First-principles data

Crystal	Symmetry	Case	Theory	Remark	Result	measured
Ta2W3MoN6	Amm2, no. 38	+3% [010] uniaxial strain	PBE	-	mean atomic volume 11 A^3/atom	-
Cs2FeCl4	I4/mmm, no. 139	-	SevenNet-l3i5 (machine-learned potential)	-	K0 17 GPa	-
Al3PAs2	P3m1, no. 156	using the Ga3PAs2 cell parameters	PBE	-	modulus of rigidity (Hill average) 42.06 GPa; Young's modulus (Voigt–Reuss–Hill average) 105.2 GPa; stiffness matrix element C11 134.2 GPa; stiffness matrix element C12 42.77 GPa; stiffness matrix element C13 34.45 GPa	-
Zn3Se2Te	P-3m1, no. 164	-	PBE	-	density of states within about 0.2 eV of the Fermi energy 0.257 states/eV per atom	-
cubic AlN	F-43m, no. 216	-2% [001] uniaxial strain	r2SCAN	-	min. optical phonon freq. at Γ (imag. as negative) 659.7 1/cm; mean high-frequency relative permittivity 4.250; n∞ (orientational average) 2.062; birefringence (ne − no) 0.004	unstrained AlN (P63mc): refractive index 2.15 (at 413.3 nm); unstrained AlN (zinc blende, F-43m): electronic permittivity 4.2
NaLiTa2O6	Amm2	-	PBE	-	enthalpy of formation -2.6 eV/atom	-
HfSi3C4	R3m, no. 160	-	PET-OMAD-S+D3(BJ) (machine-learned potential)	doubtful: the cell is unstable against strain in DFT	stiffness matrix element C11 364.2 GPa; stiffness matrix element C12 122.4 GPa; stiffness matrix element C13 80.74 GPa; stiffness matrix element C33 435.9 GPa; stiffness matrix element C44 -64.41 GPa	-
TiTaSi2	Pmm2	-	MACE-MPA-0 (machine-learned potential)	without LO-TO splitting	highest Γ-point phonon frequency 345 1/cm	-